First-principles data

In2GaAlO6 (indium gallium aluminum oxide) in R3 by SevenNet-0 (machine-learned potential) => bulk modulus B 156 GPa
ZrHf2PdSi4 (zirconium hafnium palladium silicide) in Pm by PET-OMat-S (machine-learned potential) => bulk modulus B 123 GPa
HfMoCN in P3m1, 1 + 1 superlattice by PET-OMAD-S (machine-learned potential) => bulk modulus B 269 GPa
ZrNbN2 (zirconium niobium nitride) in C2/m by PET-OMAD-S (machine-learned potential) => bulk modulus B 262 GPa
SrNaInHg in P4/mmm, 2 + 2 superlattice by PBE => bulk modulus B 23 GPa
Co-Pd-Pt-Ni compound Co2PdPtNi2 in P3m1, 1/1 SL by PET-OMat-S (machine-learned potential) => bulk modulus B 195 GPa
HfSeS in P3m1, 3/3 SL by PET-OMAD-S+D3(BJ) (machine-learned potential) => bulk modulus B 46 GPa
LaCeCl6 in P-6 by MACE-MPA-0 (machine-learned potential) => bulk modulus B 36 GPa